According to PBEsol at r²SCAN's lattice, a Mg_{Ga}-Mn_{Ga} pair in GaN (charge state -1, Cs symmetry) has a mean distance from Mg to 4 N neighbours (for the defect's Mg) of 2.055 Å.